Computed values

compound, space group, functional, remark, result
tetragonal Pd2Te, "P4/nmm, no. 129", "r²SCAN, for the best-conducting or the mean polarisation", -, ħω_p of the lowest plasmon (most conductive polarisation or polarisation average) 14.66 eV
hexagonal NaPtB, "P63/mmc, no. 194", r²SCAN, -, formation energy per atom -0.3 eV atom⁻¹
hexagonal SrH2, "P63/mmc, no. 194", HSE06, -, net spin moment 0.0 μB per atom
hexagonal Na6ZnS4, "P63mc, no. 186", r²SCAN+rVV10, -, hydrostatic charge constant (d_h) 3.0 pC/N; minimum principal converse piezoelectric coefficient d with the field along the polar axis -4.8 pC/N; largest shear component of the piezoelectric tensor d_ij 14.6 pC/N; highest piezoelectric coupling k² for thickness-shear vibration 5.5 %
tetragonal Nd2Ti2O7, "I-42d, no. 122", r²SCAN, 4f levels left out, theoretical band-gap energy 3.4 eV
rhombohedral SnCl3, "R-3, no. 148", HSE06, -, theoretical E_g (direct) 2.97 eV
delafossite AgAlO2, "R-3m, no. 166", r²SCAN, -, average electron effective mass 0.54 m0
BeGa2I4, P1, r²SCAN+rVV10, -, volume 37 Å³ per atom